DFT results

Crystal & Space group & Case & Theory & Remark & ΔE_f [eV per atom] \\
\hline
CaTmCo7 & No. 166 & - & DFT (PBE) & - & -0.05 \\
Sr2Br3I & No. 187 & - & PET-OMAD-S+D3(BJ) (machine-learned potential) & - & -2.07 \\
TaSnS2Se2 & No. 156 & - & PET-OMAD-S (machine-learned potential) & doubtful: it includes the strain energy of another functional's geometry & -0.52 \\
SiTe2 & - & 2D form & DFT (PBE) & - & 0.06 \\